At the HSE06@PBE level, Mo4SSe7 (P3m1) (-0.8% biaxial strain in the (0001) plane) shows a computed electronic band gap of 1.05 eV.
At the TASK level, KNaCl2 (P-3m1) (+0.75% biaxial strain in the (0001) plane) shows a computed electronic band gap of 8.53 eV.